[PBE0-D3(BJ)/SMD//B3LYP-D4] oxidation of the Si-H bond of SiH-H on an edge of an H-saturated ten-atom Si cage, a cluster model of the (100) silicon face, by H2O2 in aqueous HF, 3 further explicit waters, etchant at 1 mol/L, its parts already together, one-step oxidation (remark: this method missed its lab check): ΔG‡ at 25 °C (maximum rise in G from the reactants or any prior minimum) = 122.6 kJ mol⁻¹, log10 of the reaction rate per bond in 1/s from the Eyring equation at 25 °C with the preassociated etchant complex at 1 M = -8.7
[transition-state theory with Eckart tunneling on ωB97M-V//ωB97X-D3(BJ)] gas-phase reaction Ga(C2H5)2F + HF → Ga(C2H5)F2 + C2H6 (remark: this method missed its lab check on rates): log10 of the per-collision reaction probability at 100 °C in the high-pressure limit = -7.6, log10 of the per-collision reaction probability at 200 °C in the high-pressure limit = -6.8, log10 of the per-collision reaction probability at 300 °C in the high-pressure limit = -6.3, log10 of the per-collision reaction probability at 400 °C in the high-pressure limit = -5.9
[ωB97M-V/SMD//B3LYP-D4 with no outer waters] formation of [Hf(C2H3O2)2(H2O)4]²⁺ from [Hf(C2H3O2)(OH)(H2O)4]²⁺ and C2H4O2 in aqueous solution with release of H2O, ligand, in any protonation state: acetate (remark: not checked against measurements, and ωB97M-V/SMD's mean absolute error on binding constants is 9.3 log units): log10 equilibrium constant (25 °C) = 1.9, standard Gibbs energy of reaction (ΔrG°) at 25 °C = -11.0 kJ mol⁻¹
[r2SCAN+rVV10] hydroxylated α-Al2O3(0001) slab bearing 15.3 bridging OH per square nanometer of surface, band of the bend of OH bonded to two Al (2 modes per cell) at the reacting site after the step O-H* + O-SiMe2(NMe2)* → (O)2SiMe2* + HNMe2 (earlier: SiMe2(NMe2)2 binds at O-H and loses NMe2 as HNMe2), 1.4 nm² cell (remark: such values missed their lab check in r2SCAN+rVV10; the product may have lower forms; less sure, as it couples to atoms that were held): intensity-weighted harmonic frequency ΣI_iω_i/ΣI_i = 804 cm⁻¹, harmonic freq. (deuterated, H → D) = 673 cm⁻¹
[r2SCAN ΔSCF on r2SCAN+rVV10 geometries] Si0.5Ge0.5(100)-(2×1), with one H on each dimer atom, C atom (in CH3Zn; bonded to 3 H and Zn) of reacted ZnMe2 (split into CH3Zn (on Ge) and CH3 (on Si)), coverage 0.82 per nm² (remark: not checked against measurements; one random arrangement of the alloy; other products may be lower; a charge-transfer final state, so the main line may lie higher): core-level C 1s binding-energy shift (relative to C bonded to 3 H and Zn in gaseous ZnMe2) = -1.00 eV, final-state (screening) part of the C 1s shift (relative to C bonded to 3 H and Zn in gaseous ZnMe2) = -1.61 eV
[PBEsol ΔSCF on r2SCAN+rVV10 geometries] hydroxylated m-HfO2(-111) slab with 2.3 singly coordinated and 2.3 bridge-bonded OH groups per nm² of surface, Si atom (in SiH3; bonded to 3 H, and to 2 O of the surface) of the adsorbed product of the step O-H* + SiH3(NSi2H6) → O-SiH3* + disilazane, coverage 0.76 per nm² (remark: its lab check passed, but had no case like this; the product may have lower forms): Si 2p3/2 core-level binding energy (CLBE, from the surface's pre-adsorption vacuum level, aligned to one measured peak) = 106.11 eV
[a mean-field microkinetic model on optB88-vdW//rev-vdW-DF2 (worse than guessing on published processes)] thermal ALD of CoSi on Co/Si-terminated CoSi(100) from CoCp2, then Si2H6, doses: 10 Pa for 2 s then 100 Pa for 10 s, with 5 s purges (remark: this model missed its lab check; growth from the precursor alone may be false; the model has no sink for the precursor's carbon, so any that stays limits growth; no growth of CoSi, with solid C favoured; that may be false, as this functional puts deposition too far uphill): net Co atom uptake per ALD cycle at 200 °C = 0.00 atoms/nm², net Si atom uptake per ALD cycle at 200 °C = 0.00 atoms/nm², net Co atom uptake per ALD cycle at 300 °C = 0.00 atoms/nm², net Si atom uptake per ALD cycle at 300 °C = 0.0053 atoms/nm²
[r²SCAN] amorphous Ga-Zn oxide (Ga:Zn = 1:1), O atom (bonded to 2 Ga and 2 Zn; to 2 Ga and 1 Zn without the defect; 2.93 Å from the defect) at interstitial H (charge -1; as a hydroxyl; nearest metals Zn at 2.4 Å, Ga at 2.5 Å, Ga at 2.6 Å, Zn at 2.7 Å and Ga at 3.0 Å) (remark: such values missed their lab check; a learned potential made the glass; metals trap two of the electrons; includes a lasting rearrangement of the glass): ¹⁷O quadrupole coupling C_Q (eQV_zz/h) = 2.49 MHz, EFG asymmetry parameter η = 0.56